DFT results

We ran DFT-PBEsol on a sheet of TlGaSe2 (remark: doubtful) and found that its E_vac − E_VBM is 5.21 eV.

When a sheet of As4S3Te3 is calculated with DFT-r2SCAN, the E_vac − E_VBM is 4.87 eV.

When a 2D form of Y₂OSe₂ is calculated with DFT-HSE06, the E_vac − E_VBM is 5.13 eV.

When a 2D form of GeBiSbSe₄ is calculated with DFT-r2SCAN (remark: doubtful), the E_vac − E_VBM is 5.85 eV.

We ran HSE06@PBE on a sheet of Al2SeS (+3% biaxial strain in its plane) (remark: doubtful) and found that its E_vac − E_VBM is 6.42 eV.

When a 2D form of ZrSSe (under an in-plane biaxial strain of -1.6%) is calculated with HSE06@PBE, the E_vac − E_VBM is 6.04 eV.

We ran DFT-PBEsol on a 2D form of CaGeBr₅Cl and found that its E_vac − E_VBM is 7.19 eV.

When a 2D form of InSbTe₂Se (same cell size and shape as BiSbTe₂Se) is calculated with DFT-PBE (remark: doubtful), the E_vac − E_VBM is 5.57 eV.

We ran DFT-PBEsol on a 2D form of SnS₂ (under an in-plane biaxial strain of +1.5%) and found that its E_vac − E_VBM is 6.87 eV.

When a 2D form of ordered W₀.₅Mo₀.₅Te₂ (under an in-plane biaxial strain of +0.8%) is calculated with HSE06@PBE, the E_vac − E_VBM is 4.91 eV.

We ran DFT-PBE on a sheet of W2Mo2S5Se3 (remark: doubtful) and found that its E_vac − E_VBM is 5.44 eV.

When a 2D form of ScTeCl is calculated with DFT-PBE (remark: doubtful), the E_vac − E_VBM is 4.84 eV.

We ran DFT-PBEsol on a 2D form of ordered W₀.₅Mo₀.₅S₂ (under an in-plane biaxial strain of +0.75%) and found that its E_vac − E_VBM is 5.88 eV.

When a sheet of TaNbSe2S2I4 is calculated with DFT-PBE, the E_vac − E_VBM is 5.02 eV.

When a sheet of HfZrSe2Te2 (+6% uniaxial strain along a shortest lattice vector, other dimensions held) is calculated with DFT-PBE, the E_vac − E_VBM is 5.13 eV.

We ran DFT-PBEsol on a 2D form of Sn₂TiSe₆ (uniaxial Δa/a0 = +3%, with a the shortest lattice vector) and found that its E_vac − E_VBM is 5.83 eV.

We ran DFT-HSE06 on a sheet of SnSSe (on the lattice of PtSSe) (remark: doubtful) and found that its E_vac − E_VBM is 6.45 eV.

We ran DFT-r2SCAN on a 2D form of ordered In₀.₇₅Ga₀.₂₅Se₀.₇₅S₀.₂₅ (under an in-plane biaxial strain of -0.75%) (remark: doubtful) and found that its E_vac − E_VBM is 6.25 eV.

We ran SCAN on a 2D form of Bi₂Te₃ (under an in-plane biaxial strain of -1%) and found that its E_vac − E_VBM is 5.47 eV.

When a sheet of MoS2 (-0.8% biaxial strain in its plane) is calculated with HSE06@PBE, the E_vac − E_VBM is 6.01 eV.

When a 2D form of MoSSe (under an in-plane biaxial strain of +1%) is calculated with DFT-r2SCAN (remark: doubtful), the E_vac − E_VBM is 5.39 eV.

When a 2D form of BiSb₅Te₉ (uniaxial Δa/a0 = +0.5%, with a the shortest lattice vector) is calculated with WC, the E_vac − E_VBM is 4.98 eV.

When a 2D form of ordered Mg₀.₅Cd₀.₅Cl₂ (under an in-plane biaxial strain of +1.5%) is calculated with revPBE+D3(BJ), the E_vac − E_VBM is 7.90 eV.

When a 2D form of GeSb₂Se₂Te₂ (under an in-plane biaxial strain of +3.6%) is calculated with DFT-PBE (remark: doubtful), the E_vac − E_VBM is 4.52 eV.

When a 2D form of MoSe₂ is calculated with HSE06@PBE, the E_vac − E_VBM is 5.47 eV.

We ran optB88-vdW on a 2D form of GaS and found that its E_vac − E_VBM is 6.37 eV.

We ran HSE06@PBE on a 2D form of Ga₅InTe₅Se (under an in-plane biaxial strain of +0.75%) (remark: doubtful) and found that its E_vac − E_VBM is 5.64 eV.

We ran DFT-HSE06 on a 2D form of BiSb₃S₃Te₃ (remark: doubtful) and found that its E_vac − E_VBM is 5.26 eV.

We ran revPBE+D3(BJ) on a sheet of GeC (+0.8% uniaxial strain along a shortest lattice vector) and found that its E_vac − E_VBM is 4.73 eV.

When a 2D form of ordered InTe₀.₂₅Se₀.₅S₀.₂₅ is calculated with HSE06@PBE (remark: doubtful), the E_vac − E_VBM is 6.01 eV.

When a 2D form of Bi₂Se₃ is calculated with revPBE+D3, the E_vac − E_VBM is 5.82 eV.

We ran HSE06@PBE on a 2D form of PbPS₃ (same cell size and shape as SnPS₃) and found that its E_vac − E_VBM is 6.62 eV.